compound & system & theory & remark & transition-state energy (relative to the separated reactants) [eV] & shift of the transition-state energy by the inhibitor (inhibited less uninhibited surface, each at its best site) [eV] & reaction energy (from the separated reactants to the adsorbed products) [eV] \\
\hline
non-crystalline SiO2 with 4.1 surface OH groups per square nanometer & reaction O-H* + Mo(C6H6)2 → O-Mo(C6H6)(C6H6·H)* at a full inhibitor layer of (dimethylamino)trimethylsilane (bound by SiMe3(NMe2) + H* → SiC3H9* + C2H7N; 2.8 per nm²), 1.45 nm² cell & optB88-vdW//r2SCAN+rVV10 & not checked against measurements; a spectator ligand has slipped on or left its metal; a structure isn't fully relaxed; one patch of a glass that a learned potential made; the slab has a lower form & 2.56 & 2.98 & 1.27 \\